Simulation summary

pyrochlore Zr<sub>2</sub>Sm<sub>2</sub>O<sub>7</sub>
functional: r²SCAN
remark: 4f moments left out
net magnetic moment μ: 0.00 μB/atom

ordered GeTe<sub>0.5</sub>Se<sub>0.5</sub> (R3m, #160)
functional: the study of doping limits (r2SCAN+rVV10, against HSE06's band edges)
n-type doping limit below the CBM: 0.25 eV
p-type dopability limit above the valence band edge: -1.05 eV